low-density non-crystalline InGaZnO4 (mass density 5.24 g/cm³), metal with the most spin at an O vacancy holding one H (charge 0; with one electron trapped on metals) | HSE06 on r2SCAN geometries (remark: not checked against measurements; a learned potential made the glass; this method's Ga and In couplings were 30 to 70% too small in two measured radicals; the isotropic part lacks core polarization; such forms are almost never the stable ones; some sites may ionize in a larger cell; some sites have a separate and much higher structure than the next lower charge's) | A_iso for ¹¹⁵In (mean, 16 In sites): 5527 MHz | minimum isotropic ¹¹⁵In hyperfine coupling constant among 16 sites where that atom is In: 2823 MHz | highest ¹¹⁵In Fermi contact hyperfine coupling over 16 sites where the metal in question is In: 7353 MHz | 1σ dispersion of A_iso(¹¹⁵In) among 16 sites where that is In: 1502 MHz | ¹¹⁵In isotropic hfc, mean over 7 sites where it bonds to 3 O: 6322 MHz | ¹¹⁵In isotropic hfc, mean over 9 sites where it bonds to 4 O: 4910 MHz